β-CuCNS [R3m], -0.8% [11-20] uniaxial strain; MACE-MPA-0 (machine-learned potential); elastic strain energy 0.091 meV atom⁻¹; uniaxial stress σ (positive in tension) -0.214 GPa
Lu3ScSb4 [Pm-3m], +3% [111] uniaxial strain; PET-OMAD-S+D3(BJ) (machine-learned potential); elastic strain energy -0.651 meV atom⁻¹; uniaxial stress σ (positive in tension) -0.245 GPa
Ruddlesden–Popper Sr3Ti2O7, biaxially strained by +1.5% in the (100) plane; DFT-PBEsol; elastic strain energy 5.185 meV atom⁻¹; half-trace of the in-plane stress tensor (compression negative) 4.457 GPa
Mg4LaAl3 [P4/mmm], (100)-plane biaxial strain: -3%, cell clamped out of plane; PET-MAD-S 1.6 (machine-learned potential); elastic strain energy 15.99 meV atom⁻¹; half-trace of the in-plane stress tensor (compression negative) -3.818 GPa
AgAlGeO4 [I-4], biaxially strained by +2.4% in the (001) plane; DFT-PBEsol; elastic strain energy 3.772 meV atom⁻¹; half-trace of the in-plane stress tensor (compression negative) 1.812 GPa
ordered Hg0.6Zn0.4S [I-4m2], ε = +1% along [001], all other strain components zero; PET-OMat-S (machine-learned potential); elastic strain energy 0.558 meV atom⁻¹; uniaxial stress σ (positive in tension) 0.743 GPa
Sn8GePb7 [P-4], -0.8% biaxial strain in the (110) plane; DFT-PBEsol (remark: doubtful); elastic strain energy 1.109 meV atom⁻¹
PbGeTe6 [P4/mmm], +2.4% biaxial strain in the (110) plane, other dimensions held; DFT-PBEsol (remark: doubtful); elastic strain energy 11.33 meV atom⁻¹
KNbO3 [P4mm], (110)-plane biaxial strain: +2%, cell clamped out of plane; DFT-PBEsol; elastic strain energy 8.859 meV atom⁻¹; half-trace of the in-plane stress tensor (compression negative) 5.604 GPa
GeSiO4 [C2221], +1.5% biaxial strain in the (010) plane; DFT-PBEsol; elastic strain energy 0.419 meV atom⁻¹; half-trace of the in-plane stress tensor (compression negative) 0.670 GPa
Fe2NiB [I-4], +3% [100] uniaxial strain; PET-OMat-S (machine-learned potential); elastic strain energy 2.568 meV atom⁻¹; uniaxial stress σ (positive in tension) 2.595 GPa
Cu2MoSe4 [I-42m], +3.6% shear deformation between [100] and [001]; DFT (LDA); elastic strain energy 1.034 meV atom⁻¹; shear stress component 0.431 GPa
Ge3As2Sb [C2/m], (001)-plane biaxial strain: +3%, cell clamped out of plane; PBEsol+D3 (remark: doubtful: it relaxed to a cell whose proportions differ from the given one's by over 8%); elastic strain energy 18.31 meV atom⁻¹; half-trace of the in-plane stress tensor (compression negative) 3.640 GPa
Sn3CdS4 [Pm-3m], biaxially strained by -0.8% in the (001) plane; MACE-MPA-0 (machine-learned potential); elastic strain energy 1.135 meV atom⁻¹; half-trace of the in-plane stress tensor (compression negative) -0.960 GPa
chalcopyrite AgGaSe2 [I-42d], +3.38% shear deformation between [001] and [110]; PET-OMat-S+D3(BJ) (machine-learned potential); elastic strain energy 1.667 meV atom⁻¹; shear stress component 0.614 GPa
ZrO2 [P42/nmc], +2.25% shear strain between [001] and [110]; DFT-r2SCAN; elastic strain energy 0.548 meV atom⁻¹; shear stress component 0.677 GPa